Computed values

compound & space group & case & method & lowering of the step energy by relaxation (per period) [meV] & number of missing neighbours per period (within 2.53 Å, beyond the terraces') & step period [Å] & step height [Å] \\
\hline
titanium(III) nitride & #225 & close-packed B-type step (triangular microfacet) on the Ti-terminated (111) surface, step one layer high on the unreconstructed (553) vicinal surface (terrace width 11.2 Å), edge termination lowest in PBEsol energy at midway μ, least-coordinated atom Ti, 3-fold, N-rich by 0.67 atoms per period relative to bulk and terrace stoichiometry & GGA-PBEsol & 394 & 0.00 & 2.98 & 2.43 \\